compound & symmetry & case & functional & result \\
\hline
Fe5Si & P-62m & on the lattice of Ni5Si & PBEsol+DMFT & highest long-lived on-site d-electron moment in the paramagnetic (PM) phase 0.821 μ_B; max. instantaneous d moment 1.940 μ_B; effective mass enhancement 2.092 \\
Ga2Fe2Se5 & #164 & in the unit cell of Fe2Ga2S5 & PBEsol+DMFT & highest long-lived on-site d-electron moment in the paramagnetic (PM) phase 3.717 μ_B; max. instantaneous d moment 3.765 μ_B \\